{"compound": "HfZr3TiN5", "space_group": "Imm2", "method": "r2SCAN+rVV10", "remark": "doubtful: it includes the strain energy of another functional's geometry", "alloy formation enthalpy from the Immm parent compounds HfZr4N5 and HfTi4N5 [meV/atom]": 22.12}